compound; space group; case; theory; remark; result; lab value
Y4N2STeSe; Cm; -; PET-OMat-S+D3(BJ) (machine-learned potential); -; bulk modulus 62 GPa; -
PdNi2Se2; C2/m; Mg substituting for Ni, 1 in 16; GGA-PBEsol; -; substitution energy -0.8 eV; -
monoclinic V₄W₅; C2/m, no. 12; (010) facet, 8.6 Å film; r2SCAN+SOC; doubtful: it includes the strain energy of another functional's geometry; surface energy 3.2 J/m²; -
tetragonal LaAuN; P4/nmm, no. 129; (100) facet, 7.3 Å film; PET-OMat-S (machine-learned potential); -; surface energy 1.0 J/m²; -
orthorhombic ZrTa₅Mo₆; Immm, no. 71; (001) facet, 6.8 Å film; EAM (force field); -; surface energy 2.2 J/m²; -
rutile SnO₂; P4₂/mnm, no. 136; -; GGA-PBEsol; doubtful: two programs disagree under PBEsol; "calculated widest gap near the Fermi level 0.877 eV; calculated gap between filled and empty levels 0.877 eV"; band gap = 3.6 eV (tetragonal)
orthorhombic Ag₂S₃; Fdd2, no. 43; (100) facet, 15.0 Å film; HSE06; -; electron affinity 4.1 eV; -
AlBiSe; -; tellurium incorporated on the bismuth sublattice in a sheet, 1 in 12; GGA-PBEsol; -; work function 3.6 eV; -
tetragonal BaFeCoP₂; I4̄m2, no. 119; -; r²SCAN; -; "density of states within about 0.2 eV of the Fermi level 0.353 states/eV per atom; shear modulus (Hill average) 67.64 GPa; Young's modulus (Hill average) 165.8 GPa; elastic constant C11 220.9 GPa; elastic constant C12 56.93 GPa; elastic constant C13 57.04 GPa"; -
YCu2Zn; Pnma; -; r2SCAN+D3(BJ); -; density of states within about 0.4 eV of the Fermi level 0.489 states/eV per atom; -
tetragonal Ag₃Cu₂; P4/mmm, no. 123; -; r2SCAN+SOC; doubtful: it includes the strain energy of another functional's geometry; energy of formation 0.1 eV per atom; -
HgGeSe; P3m1; (11-20) surface, 3.9 Å film; GGA-PBEsol; -; surface energy 0.3 J/m²; -